Simulation summary

NiAl2O4 (Imma), neutral O vacancy, site 8i at 0.22 0.25 0.01, O-rich | r²SCAN+U | Δμ_tot: 0.0 μ_B
C2H3ClCuN(001) (Pnma), outermost layer CuH, subsurface N, from the bulk band edges | hybrid DFT (HSE06) | EA: 1.61 eV
Zn3V4P6O24 (P-1) | r²SCAN+U | P–O nearest-neighbor distance: 1.49 Å | V–O nearest-neighbor distance: 1.90 Å | Zn–O nearest-neighbor distance: 1.95 Å
cavoite (V3CaO7), (201)-oriented surface, outermost layer O (out of VO), subsurface O, CaO2, CaVO2, V (out of VO) and 2 O, from the bulk band edges | hybrid DFT (HSE06) | EA: 2.78 eV
CoC2O4·2H2O(001) (C2/c), outermost layer 2 O, subsurface CH2, pattern: 1 of 2 that end so | r²SCAN+U+rVV10 | azimuthally averaged tensile surface stress: 0.6 N/m
GaZnCuSe3 (Cm), point defect Si_Ga | r²SCAN with HSE06 band edges | (+/0) donor level above the valence band: 1.18 eV | (+/0) donor level below the conduction band: 0.01 eV
CuB0.5Ga0.5S2 (I-42d), random mixed crystal | DFT (r2SCAN) | atomic volume: 16.2 Å3/atom
AgInSeS (I212121), (101) surface, ending in Ag over S, from the bulk band edges | r²SCAN+rVV10 | EA: 5.11 eV
BaGe7P12(02-21) (R-3), outermost layer P, subsurface Ge, from the bulk band edges | hybrid DFT (HSE06) | EA: 3.72 eV
MoHf3C4(0001) (R-3m), outermost layer half a plane of Mo, subsurface C | DFT (r2SCAN) | azimuthally averaged tensile surface stress: -1.8 N/m
GeTe2O6 (P2_1/c), point defect V_Te | hybrid DFT (HSE06) | (+/0) donor level above the valence band: 2.12 eV | (+/0) donor level below the conduction band: 3.25 eV | (0/-) acceptor level above the valence band: 2.36 eV | (0/-) acceptor level below the conduction band: 3.02 eV
AgMoO6P (P2_1/c), point defect V_O, 4e site at (0.04, 0.16, 0.76), most favorable growth conditions for the defect | r²SCAN with HSE06 band edges | defect formation energy at the valence band maximum (q = +2): -2.21 eV | defect formation energy at the valence band maximum (q = +1): -0.42 eV